[r2SCAN+rVV10] MoCl4 (C2/m): energy of formation = -1.15 eV per atom [observed: formation enthalpy -504.2 kJ/mol (monoclinic, 298 K)]